* strontium cerium ruthenium oxide Sr₂CeRuO₆ in P2₁/c: r²SCAN shear elastic modulus 56 GPa, Young's modulus 148 GPa
* beryllium indium oxide BeIn₂O₄ in Pnma: r²SCAN shear elastic modulus 64 GPa, Young's modulus 170 GPa
* sodium vanadium nitride NaVN₂ in R32: r²SCAN shear elastic modulus 32 GPa, Young's modulus 84 GPa
* Ti3Pt2C2 in R-3m: r²SCAN shear elastic modulus 104 GPa, Young's modulus 269 GPa
* HfGeSi in Cmcm: r²SCAN shear elastic modulus 87 GPa, Young's modulus 212 GPa
* Pt₉ZnAl₁₇ intermetallic in I4̄m2: r²SCAN shear elastic modulus 41 GPa, Young's modulus 113 GPa
* NdCuBi2 in P4/nmm: r2SCAN+rVV10 shear elastic modulus 25 GPa, Young's modulus 68 GPa
* AgAlGe2S4 in P21/c: r2SCAN+rVV10 shear elastic modulus 19 GPa, Young's modulus 50 GPa
* calcium nickel palladium germanide Ca₂NiPdGe₂ in P4̄m2: r²SCAN shear elastic modulus 33 GPa, Young's modulus 86 GPa
* Sn₂(OH)Cl₂F₃ in C2/m: r2SCAN+rVV10 shear elastic modulus 8 GPa, Young's modulus 21 GPa
* GeSi₄H₂Br in C2/m: r2SCAN+rVV10 shear elastic modulus 18 GPa, Young's modulus 43 GPa
* U2V2O9(SeO4)2 in P-1: r2SCAN+rVV10 shear elastic modulus 19 GPa, Young's modulus 46 GPa